DFT results

| compound | symmetry | case | theory | result |
|---|---|---|---|---|
| orthorhombic ordered GaP0.8As0.2 | Imm2, no. 44 | - | PET-OMAD-S (machine-learned potential) | Θ_D (elastic) 379.9 K |
| monoclinic Al4GaNPAs3 | Cm, no. 8 | - | HSE06 | computed direct band gap 1.244 eV |
| triclinic ZnIn3PTeSe3 | P1, no. 1 | - | r2SCAN | enthalpy of formation -0.62 eV/atom |
| orthorhombic Ga3Al2AsBi4 | Imm2, no. 44 | - | PBEsol | N(E) within ~0.2 eV of E_F 0.070 states/eV per atom; G_H 23.13 GPa; Young's modulus (Voigt–Reuss–Hill average) 59.49 GPa; Poisson's ratio from the Hill-averaged bulk and shear moduli 0.286; longitudinal acoustic velocity (polycrystalline average) 3.437 km s⁻¹; polycrystalline transverse sound velocity 1.882 km s⁻¹ |
| cubic Ti2MoNi | Fm-3m, no. 225 | on the lattice of Ti2MoAl | SCAN | total magnetic moment per atom 0.06 μB per atom |
| orthorhombic TiSi3C4 | Pmm2, no. 25 | - | r²SCAN+D3(BJ)-ATM | directional harmonic mean hole mass ⟨1/m_h*⟩⁻¹ 1.018 m_e |
| half-Heusler ErPtBi | - | +1% biaxial strain in the (001) plane | HSEsol | N(E) within ~0.2 eV of E_F 0.032 states/eV per atom; spin polarization ratio near the Fermi energy -7.12 %; largest atomic spin magnetic moment 3.020 μB |
| rhombohedral Li2TaBiO6 | R3, no. 146 | +1.5% biaxial strain in the (0001) plane, other dimensions held | r2SCAN | ε(0) 32.7 |